Compound & Space group & Case & Functional & Remark & Result \\
\hline
beta-Ga2O3 & C2/m & Zr on Ga's site next to interstitial O, charge -1, on the Ga site with 6 O at 1.94 to 2.07 Å, atom: O with 2 Ga at 1.91 to 1.92 Å, 1 Zr at 2.04 Å and 4 O at 2.29 to 2.46 Å, part of the defect & HSE06 ΔSCF on r2SCAN geometries & such values missed their lab check & O 1s core-level shift with respect to the site-averaged pristine bulk value -2.24 eV \\
gallium zinc oxide (amorphous, 1 Ga per 2 Zn) & - & O atom (neighbours Ga at 1.85 Å (which has 5 O), Zn at 1.89 Å (4 O), Ga at 1.90 Å (5 O); 3.61 Å from the defect) at interstitial H (charge -1; as H on metal; nearest metals Zn at 1.7 Å, Ga at 1.7 Å, Zn at 2.7 Å, Zn at 3.0 Å and Zn at 3.1 Å) & r2SCAN ΔSCF & not checked against measurements; a learned potential made the glass; usually not the lowest form at this charge; without the cell's charged background, about 0.2 eV higher per unit of positive charge & oxygen 1s core-level binding energy minus its mean value in the film without defects -0.23 eV \\
amorphous In-Ga-Zn-O (In:Ga:Zn = 5:1:6) & - & O atom (neighbours Zn at 1.96 Å (which has 4 O), Zn at 2.00 Å (4 O), In at 2.14 Å (5 O), In at 2.35 Å (6 O)), pristine, quenched model 5 & r2SCAN ΔSCF & not checked against measurements; a learned potential made the glass & oxygen 1s core-level binding energy minus its mean value in the film without defects 0.06 eV \\
SiO$_{2}$/strained-Si$_{0.75}$Ge$_{0.25}$(001) (in-plane lattice constant of Si) & - & O atom (bonded to 2 Si at 1.62 to 1.63 Å with an angle of 147°; 2.3 Å from the defect's centre; 4.5 Å into the amorphous SiO2 from the interface) at an O vacancy (charge 0; 5.6 Å into the amorphous SiO2 from the interface) in a stack & HSE06 ΔSCF & atoms' shifts narrowly missed their lab check; one small model of the interface; the alloy is an ordered stand-in & O 1s BE shift vs. the same atom without the defect -0.08 eV \\
monoclinic hafnium(IV) oxide & - & (La$_{Hf}$–Si$_{Hf}$) defect complex, charge -1, atom: O with 3 Hf at 2.02 to 2.14 Å, 3.2 Å from the defect & HSE06 ΔSCF on r2SCAN geometries & such values missed their lab check & O 1s XPS chemical shift vs. the equivalent site in the defect-free crystal -1.23 eV; O 1s core-level shift with respect to the site-averaged pristine bulk value -0.97 eV \\
HfO$_{2}$ (monoclinic, (001) orientation) on SiO$_{2}$ (amorphous) & - & O atom (bonded to 2 Hf at 1.89 to 2.01 Å with an angle of 116°; 2.7 Å from the defect's centre; 0.3 Å into the monoclinic HfO2 from the interface) at interstitial H (charge -1; 0.4 Å into the monoclinic HfO2 from the interface) in a stack & r2SCAN ΔSCF on HSE06 geometries & atoms' shifts narrowly missed their lab check; one small model of the interface & ΔBE of O 1s (reference: mean line inside monoclinic HfO$_{2}$, defect absent) -1.20 eV \\
aluminium arsenide (AlAs) & - & (O$_{As}$–Si$_{Al}$) defect complex, charge 0, atom: O with 3 Al at 1.89 Å, part of the defect & PBEsol ΔSCF on r2SCAN geometries & such values missed their lab check; one k-point can split like atoms by about 0.3 eV & O 1s core-level binding energy shift relative to substitutional O on the As site in charge state +1 -0.61 eV \\
amorphous Al2O3 on amorphous SiO2 & - & O atom (bonded to 1 H at 0.97 Å, 1 Si at 1.68 Å and 1 Al at 2.01 Å; bonded to the added H; 0.5 Å into the amorphous SiO2 from the interface) at an O vacancy with added 2 H (charge +4; 1.4 Å into the amorphous Al2O3 from the interface) in a stack & HSE06 ΔSCF & atoms' shifts narrowly missed their lab check; one small model of the interface; includes a wider rearrangement of the stack; an unsure alignment; the passivant doesn't stay bonded at the defect & O 1s BE shift vs. the same atom without the defect 3.86 eV \\
SiO$_{2}$/Si(001) stack & - & O atom (bonded to 2 Si at 1.59 to 1.63 Å with an angle of 143°; 3.9 Å from the defect's centre; 0.2 Å into the Si from the interface) at C on Si's site with added H (charge -1; 3.8 Å into the Si from the interface) in a stack & PBEsol ΔSCF on HSE06 geometries & atoms' shifts narrowly missed their lab check; one small model of the interface; includes this model's interface dipole & ΔE$_{B}$(O 1s) referenced to the average line position inside the a-SiO$_{2}$ layer without the defect -1.56 eV; initial-state part of ΔE$_{B}$(O 1s) w.r.t. the mean E$_{B}$ of interior sites in amorphous SiO$_{2}$ with the defect absent -0.65 eV; O 1s final-state shift, referenced to the mean peak position in the interior of the pristine amorphous SiO$_{2}$ -0.91 eV \\
amorphous In-Ga-Zn-O (In:Ga:Zn = 3:2:1) & - & O atom (neighbours Zn at 1.99 Å (which has 4 O), In at 2.07 Å (6 O), In at 2.11 Å (6 O), In at 2.61 Å (5 O); 2.44 Å from the defect) at interstitial H (charge -1; as H on metal; nearest metals In at 1.8 Å, In at 1.9 Å, Zn at 3.0 Å, In at 3.2 Å and Ga at 3.2 Å) & LAK ΔSCF on r2SCAN geometries & not checked against measurements; a learned potential made the glass; usually not the lowest form at this charge; includes a lasting rearrangement of the glass; without the cell's charged background, about 0.2 eV higher per unit of positive charge & oxygen 1s core-level binding energy minus its mean value in the film without defects -0.21 eV \\
bixbyite In2O3 & Ia-3 & Ti on In's site next to a vacancy of In, charge -2, on the In site with 6 O at 2.18 Å and the In site with 6 O at 2.13 to 2.23 Å, atom: O with 3 In at 2.04 to 2.13 Å, 2.5 Å from the defect & HSE06 ΔSCF on r2SCAN geometries & such values missed their lab check & O 1s XPS chemical shift relative to the defect-free host -1.56 eV \\
amorphous InGaZnO$_{4}$ quenched at 3 K/ps & - & random atom, without defects & LAK ΔSCF on r2SCAN geometries & not checked against measurements; a learned potential made the glass & mean shift in O 1s core-electron binding energy (ΔCEBE) across 64 sites, measured from the oxygen average in the defect-free film 0.01 eV; O 1s chemical shift with respect to the average O 1s binding energy in the defect-free film, lowest of 64 sites -0.85 eV; highest O 1s core-level shift among 64 sites, relative to the mean O 1s binding energy of the defect-free film 0.99 eV; O 1s XPS BE shift variability between sites (1 SD, n = 64) 0.43 eV; mean core-level binding-energy shift ΔE$_{B}$ of O 1s (8 sites bonded to 2 Ga and 1 Zn, zero at the O average of the defect-free film) 0.27 eV \\
indium gallium oxide (amorphous, 2 In per 1 Ga) & - & O atom (of those within 4 Å) whose 1s level changes most at an O vacancy (charge +2) & HSE06 ΔSCF on r2SCAN geometries & not checked against measurements; a learned potential made the glass; without the cell's charged background, about 0.2 eV higher per unit of positive charge; some sites aren't minima in HSE06; some sites include a lasting rearrangement of the glass & mean shift in O 1s core-electron binding energy (ΔCEBE) across 35 sites, measured from the oxygen average in the defect-free film 0.30 eV; O 1s chemical shift with respect to the average O 1s binding energy in the defect-free film, lowest of 35 sites -1.03 eV; highest O 1s core-level shift among 35 sites, relative to the mean O 1s binding energy of the defect-free film 1.31 eV; mean core-level binding-energy shift ΔE$_{B}$ of O 1s (11 sites bonded to 2 In and 1 Ga, zero at the O average of the defect-free film) 0.16 eV; mean core-level binding-energy shift ΔE$_{B}$ of O 1s (7 sites bonded to 2 In and 2 Ga, zero at the O average of the defect-free film) 0.50 eV; O 1s BE shift vs. the defect-free film's O mean (average of the 5 sites with 3 In as bonded neighbors) 0.28 eV \\
dried amorphous SiO$_{2}$ surface with strained, exposed Si and a free OH density of 1.4 nm⁻² & - & O atom (bonded to S) of intact adsorbed MeSO3H, at a coverage of 0.69/nm² & PBEsol ΔSCF on r2SCAN+rVV10 geometries & not checked against measurements; one small patch, and a learned potential made the glass; the surface is metastable, as it has a lower form; at best metastable, as a reacted form is lower & core-level O 1s binding-energy shift (relative to O bonded to S in gaseous MeSO3H, 1.43 Å from its heavy neighbour) 0.43 eV \\
a-ZrO$_{2}$/a-SiO$_{2}$ stack & - & O atom (bonded to 2 Zr at 1.90 to 2.00 Å with an angle of 120°; 2.4 Å from the defect's centre; 0.2 Å into the amorphous SiO2 from the interface) at interstitial H (charge -1; 2.5 Å into the amorphous SiO2 from the interface) in a stack & HSE06 ΔSCF & atoms' shifts narrowly missed their lab check; one small model of the interface & O 1s BE shift vs. the same atom without the defect -1.82 eV \\
gallium zinc oxide (amorphous, 5 Ga per 1 Zn) & - & O atom (of a hydroxyl; neighbours Ga at 1.89 Å (which has 4 O), Ga at 1.90 Å (4 O); H at 0.991 Å; 0.99 Å from the defect) at interstitial H (charge +1; as a hydroxyl; nearest metals Ga at 2.4 Å, Ga at 2.5 Å, Ga at 2.7 Å, Ga at 3.1 Å and Ga at 3.4 Å) & LAK ΔSCF on r2SCAN geometries & a learned potential made the glass; includes a lasting rearrangement of the glass; without the cell's charged background, about 0.2 eV higher per unit of positive charge & oxygen 1s core-level binding energy minus its mean value in the film without defects 1.99 eV \\
bare Cu(110) & - & O atom (in ClMoO2; bonded to Mo, and to 2 Cu of the surface) of the adsorbed product of the step MoO2Cl2 → MoO2Cl* + Cl*, coverage 0.93 per nm² & PBEsol ΔSCF on r2SCAN+rVV10 geometries & not checked against measurements; not fully relaxed in its magnetic state; the product may have lower forms & O 1s BE shift (after adding the work function of the surface without adsorbates, reference: O attached to Mo in MoO$_{2}$Cl$_{2}$ vapor) -3.39 eV \\
Si$_{4}$O$_{5}$N$_{2}$/Si(001) stack & - & O atom (bonded to 3 Si at 1.73 to 1.84 Å; 4.6 Å from the defect's centre; 0.7 Å into the amorphous Si4O5N2 from the interface) at an O vacancy (charge +1; spin moment 1 μB; 4.7 Å into the amorphous Si4O5N2 from the interface) in a stack & PBEsol ΔSCF on HSE06 geometries & atoms' shifts narrowly missed their lab check; one small model of the interface; the mean of any spin-split line; atoms move off their sites; a bond of the stack has broken & ΔE$_{B}$(O 1s) referenced to the average line position inside the a-Si$_{4}$O$_{5}$N$_{2}$ layer without the defect 1.44 eV \\
a-Hf$_{0.5}$Zr$_{0.5}$O$_{2}$/a-SiO$_{2}$ stack & - & O atom (bonded to 1 Si at 1.60 Å and 1 Hf at 2.00 Å with an angle of 101°; 2.3 Å from the defect's centre; 1.4 Å into the amorphous SiO2 from the interface) at interstitial H (charge -1; 2.5 Å into the amorphous SiO2 from the interface) in a stack & HSE06 ΔSCF & atoms' shifts narrowly missed their lab check; one small model of the interface & O 1s BE shift vs. the same atom without the defect -0.31 eV \\
Al$_{2}$O$_{3}$/Ge(001) stack & - & O atom (bonded to 1 Al at 1.90 Å and 2 Ge at 1.90 to 1.91 Å; 4.2 Å from the defect's centre; 0.6 Å into the amorphous Al2O3 from the interface) at a Ge dangling bond (backed by three Ge) with N in place of the Ge (charge 0; 1.2 Å into the Ge from the interface) in a stack & HSE06 ΔSCF & atoms' shifts narrowly missed their lab check; one small model of the interface & ΔE$_{B}$(O 1s) referenced to the average line position inside the a-Al$_{2}$O$_{3}$ layer without the defect 0.65 eV \\
monoclinic zirconium(IV) oxide & P2$_{1}$/c & (Ga$_{Zr}$–Ti$_{Zr}$) defect complex, charge -1, atom: O with 1 Ti at 1.99 Å, 2 Zr at 2.15 to 2.21 Å and 1 Ga at 2.47 Å, 2.0 Å from the defect & r2SCAN ΔSCF & such values missed their lab check & O 1s XPS chemical shift vs. the equivalent site in the defect-free crystal -0.58 eV; O 1s core-level shift with respect to the site-averaged pristine bulk value -0.35 eV; O 1s initial-state CLS vs. the equivalent site in defect-free bulk -0.33 eV; ΔE$_{B}$(O 1s) due to final-state effects (vs. the same site in the pristine host) -0.25 eV \\
HfO2 on Si(001) & - & O atom (bonded to 1 H at 0.96 Å and 2 Hf at 2.11 to 2.19 Å; bonded to the added H; 2.3 Å into the amorphous HfO2 from the interface) at an O vacancy with added 2 H (charge +2; 1.4 Å into the amorphous HfO2 from the interface) in a stack & r2SCAN ΔSCF on HSE06 geometries & atoms' shifts narrowly missed their lab check; one small model of the interface; the passivant doesn't stay bonded at the defect & ΔE$_{B}$(O 1s) referenced to the average line position inside the a-HfO$_{2}$ layer without the defect 2.03 eV \\
hydroxylated α-Al2O3(0001), with 15.3 bridging OH per nm² & - & O atom (in C6H14O3V; bonded to V; accepting an H bond from O) of the adsorbed product of the step O-H* + VO(OiPr)3 → O-VO(OiPr)2* + iPrOH, coverage 0.73 per nm² & r2SCAN ΔSCF on r2SCAN+rVV10 geometries & not checked against measurements; the product may have lower forms; less sure, as electrons probably drifted into a level that the hole pulls down & core-level O 1s binding-energy shift (relative to O bonded to V in gaseous VO(OiPr)3) -1.19 eV; final-state (screening) part of the O 1s shift (relative to O bonded to V in gaseous VO(OiPr)3) -0.97 eV \\
cubic Y2O3 & Ia-3 & Hf on Y's site next to interstitial O, charge +1, on the Y site with 6 O at 2.25 to 2.33 Å, atom: O with 1 O at 1.49 Å, 1 Hf at 2.13 Å and 2 Y at 2.28 to 2.45 Å, part of the defect & HSE06 ΔSCF on r2SCAN geometries & such values missed their lab check & O 1s XPS chemical shift relative to the defect-free host 3.42 eV \\
gallium zinc oxide (amorphous, 1 Ga per 5 Zn) & - & O atom (neighbours Ga at 1.90 Å (which has 4 O), Zn at 1.96 Å (4 O), Zn at 1.98 Å (4 O), Zn at 2.36 Å (5 O)), pristine, quenched model 4 & HSE06 ΔSCF on r2SCAN geometries & not checked against measurements; a learned potential made the glass & oxygen 1s core-level binding energy minus its mean value in the film without defects 0.40 eV \\
indium zinc oxide (amorphous, 1 In per 2 Zn) & - & O atom (of a hydroxyl; neighbours Zn at 1.97 Å (which has 4 O), Zn at 2.19 Å (5 O); H at 0.976 Å; 0.98 Å from the defect) at interstitial H (charge -1; as a hydroxyl; nearest metals Zn at 2.4 Å, Zn at 2.5 Å, Zn at 2.5 Å, Zn at 2.5 Å and In at 3.1 Å) & HSE06 ΔSCF on r2SCAN geometries & a learned potential made the glass; it may ionize in a larger cell; metals trap two of the electrons, and in HSE06 such forms are almost never as stable as charge +1; includes a lasting rearrangement of the glass; without the cell's charged background, about 0.2 eV higher per unit of positive charge & oxygen 1s core-level binding energy minus its mean value in the film without defects 0.52 eV \\
indium zinc oxide (amorphous, 2 In per 1 Zn) & - & O atom (neighbours Zn at 1.88 Å (which has 5 O), Zn at 1.90 Å (4 O), In at 2.05 Å (5 O)), pristine, quenched model 8 & LAK ΔSCF on r2SCAN geometries & not checked against measurements; a learned potential made the glass & oxygen 1s core-level binding energy minus its mean value in the film without defects -0.66 eV \\
hydroxyl-covered hexagonal La$_{2}$O$_{3}$(0001) bearing 10.0 OH groups per square nanometer & - & O atom (bonded to C, and to La of the surface; accepting an H bond from O) of intact adsorbed acetylacetone (enol), at a coverage of 0.83/nm² & HSE06 ΔSCF on r2SCAN+rVV10 geometries & not checked against measurements; one of several forms of this termination; the surface is metastable, as it has a lower form; at best metastable, as a reacted form is lower; a bond of the surface opens; a little less sure, as it converged slowly & O 1s binding energy shift relative to O bonded to C in gas-phase acetylacetone -2.83 eV \\
amorphous In-Ga-Zn-O (In:Ga:Zn = 2:1:2) & - & O atom (of a hydroxyl; neighbours Ga at 1.98 Å (which has 4 O), In at 2.24 Å (5 O), In at 2.31 Å (6 O); H at 1.031 Å; 1.03 Å from the defect) at interstitial H (charge +1; as a hydroxyl; nearest metals In at 2.6 Å, In at 2.7 Å, Ga at 2.7 Å, In at 2.8 Å and In at 3.0 Å) & r2SCAN ΔSCF & a learned potential made the glass; without the cell's charged background, about 0.2 eV higher per unit of positive charge & oxygen 1s core-level binding energy minus its mean value in the film without defects 1.25 eV \\
monoclinic HfO$_{2}$(010) slab contacted on both sides by TiN(001) & - & O atom (bonded to 3 Hf at 2.10 to 2.45 Å and 1 La at 2.29 Å; bonded to the added La; 3.2 Å into the monoclinic HfO2(010) from the electrode's outer plane) at La on Ti's site (1.0 Å outside the electrode's outer plane) in a stack & PBEsol ΔSCF on r2SCAN geometries & atoms' shifts narrowly missed their lab check; one small model of the interface; the stack has a lower, rebuilt form; includes a wider rearrangement of the stack & O 1s BE shift vs. the same atom without the defect 0.46 eV; O 1s binding-energy shift excluding final-state screening, vs. the same atom with no defect 0.28 eV; final-state (screening) contribution to the O 1s binding energy shift relative to the same atom in the defect-free structure 0.18 eV \\
AlN(10-10) with one OH on each surface Al atom and one H on each surface N atom & - & O atom (bonded to Mo; one of 2 alike) of intact adsorbed MoO2Cl2, at a coverage of 1.08/nm² & r2SCAN ΔSCF on r2SCAN+rVV10 geometries & not checked against measurements; the surface is metastable, as it has a lower form & O 1s binding energy shift relative to O bonded to Mo in gas-phase MoO$_{2}$Cl$_{2}$ -2.63 eV; O 1s binding-energy shift excluding final-state relaxation, relative to O bound to Mo in gaseous MoO$_{2}$Cl$_{2}$ -1.41 eV; final-state component ΔE$_{final}$ of the O 1s shift from O bonded to Mo in MoO$_{2}$Cl$_{2}$ gas -1.22 eV \\
amorphous In-Ga-Zn-O (In:Ga:Zn = 2:1:3) & - & O atom (neighbours Zn at 1.94 Å (which has 4 O), In at 2.04 Å (4 O), In at 2.10 Å (5 O); 3.88 Å from the defect) at interstitial H (charge -1; as H on metal; nearest metals Zn at 1.7 Å, In at 1.8 Å, Zn at 2.7 Å, Zn at 2.8 Å and Zn at 3.0 Å) & LAK ΔSCF on r2SCAN geometries & not checked against measurements; a learned potential made the glass; usually not the lowest form at this charge; includes a lasting rearrangement of the glass; without the cell's charged background, about 0.2 eV higher per unit of positive charge & oxygen 1s core-level binding energy minus its mean value in the film without defects -0.47 eV \\